With DFT (r2SCAN), we obtain for Al(i) in Al3Zr (zirconium trialuminide) (Pm-3m) (remark: not checked against measurements) an effective energy of formation of the defect at 300 °C, stoichiometric crystal of 3.38 eV.
With RPBE, we obtain for the silicon adatom on the silicon-terminated (021) face of C49-phase TiSi2 (ideal bulk-truncated surface) (remark: not checked against measurements; another, rearranged cut of this plane is lower; this ideal face wouldn't be stable in equilibrium) an effective formation energy (stoichiometric bulk reference, 300 °C) of -0.18 eV.
Calculations on the Al adatom on the Al-terminated (210) surface of CsCl-type RuAl (bulk-terminated, minimum-surface-energy termination) with RPBE (remark: not checked against measurements; uses lower magnetic states in which it wasn't relaxed) yield an effective formation energy (stoichiometric bulk reference, 300 °C) of 0.36 eV.
With DFT (r2SCAN), we obtain for Mo vacancy in Al5Mo (R-3c) (remark: this method missed its lab check on diffusion in compounds) an effective energy of formation of the defect at 300 °C, stoichiometric crystal of 1.24 eV.
With DFT (r2SCAN), we obtain for Si(i) in IrSi (iridium monosilicide) (Pnma) (remark: not checked against measurements; the perfect crystal would probably distort at 0 K; the crystal distorts easily, so it may depend on the cell; may not be converged with the cell's size) an effective energy of formation of the defect at 300 °C, stoichiometric crystal of 3.01 eV.